Calculated properties

OH-terminated α-cristobalite SiO2(101) with 4.9 OH nm⁻² as single silanols, reaction O-SiF3* + H2O → O-SiF2(OH)* + HF (co-reactant's ligand exchange; following O-H* + SiF4 → O-SiF3* + HF; the grafted Si is bonded to one O of the surface), 1.63 nm² cell | HSE06-D3(BJ)//r²SCAN+rVV10 with a ωB97M-V cluster correction (remark: r2SCAN+rVV10 missed its lab check on barriers; a higher saddle may lie on the way) | Ea (from the adsorbed state): 0.95 eV | ΔETS (vs. separated reactants): 0.22 eV | E(TS) − E(adsorbed products): 0.72 eV | overall barrier height including desorption, max(Ej − Ei) over all states i and later states j: 0.95 eV